First-principles data

CuNi₂Si₄ (#166)
functional: r2SCAN
bulk modulus: 152 GPa

AgInSeS (I212121)
functional: HSE06
complexity factor of the holes in HSE06: 1.0
hole mass in HSE06, in the lightest direction: 0.51 mₑ
hole mass in HSE06, in the heaviest direction: 0.89 mₑ
least vertical distance from the holes' band to the next, near its edge, in HSE06: 0.07 eV
assured complexity factor of the holes in HSE06: 1.0
assured density-of-states mass of the holes in HSE06: 0.71 mₑ

SrSiN₂ (#14), temperature: 300, mass of: Sr, mass: 137.3
functional: Boltzmann equation in r2SCAN, with Sr's mass set to 137.3
share of the lattice thermal conductivity that is tunnelling between modes at 300 K by the Boltzmann equation in r2SCAN, with one element's mass changed: 7.90 %
share of the heat-carrying phonons' scattering that is by four-phonon collisions at 300 K by the Boltzmann equation in r2SCAN, with one element's mass changed: 10.0 %
free path beyond which half of the heat is carried at 300 K by the Boltzmann equation in r2SCAN, with one element's mass changed: 4.8 nm
lattice thermal conductivity along a at 300 K by the Boltzmann equation in r2SCAN, with one element's mass changed: 3.14 W/(m K)
lattice thermal conductivity along b at 300 K by the Boltzmann equation in r2SCAN, with one element's mass changed: 4.08 W/(m K)
lattice thermal conductivity along c at 300 K by the Boltzmann equation in r2SCAN, with one element's mass changed: 5.14 W/(m K)

CdTl₂GeTe₄ (#121)
functional: r2SCAN+rVV10 with the gap of HSE06, with independent particles
highest principal long-wave refractive index: 3.50
energy of the single oscillator that stands for its dispersion: 3.3 eV

Tl3BSe2S (P21/m), (11-1) surface
functional: r2SCAN+rVV10
surface energy: 0.28 J/m²

CoMg₂H₅ (#129)
functional: r2SCAN
shear modulus: 60 GPa
Young's modulus: 143 GPa

ErMnAl (Imma), (103) surface
functional: r2SCAN
work function: 3.59 eV

ν-DyBO₃ (#2)
functional: r2SCAN
lattice thermal conductivity in its best direction at 300 K by the Boltzmann equation in r2SCAN: 4.17 W/(m K)